Simulation summary

Crystal & Case & Method & Remark & Infrared intensity per cell for polarization perpendicular to the surface [km/mol] \\
\hline
hydroxylated m-HfO2(-111) (2.3 terminal OH and 2.3 μ-OH per nm²) & band of the bend of OH bonded to two Hf (the 2nd highest in wavenumber of 4 such; one mode per cell) at the reacting site after the step O-H* + WF6 → O-WF5* + HF, 1.3 nm² cell & rev-vdW-DF2 & not checked against measurements; the product may have lower forms & 1.8 \\
Si(001)-(2×1) surface terminated with hydrogen except at the reaction site & band of the Ge-H stretch of GeH bonded to Ge and two Si (one mode per cell) at the reacting site after the step H2O(g) → OH* + H* (at the two atoms of one dimer (bare Ge and bare Ge)), 2.4 nm² cell & rev-vdW-DF2 & not checked against measurements; the product may have lower forms & 25 \\